According to r2SCAN, Rh3Sn (Pmmn) has a compression modulus of 223 GPa.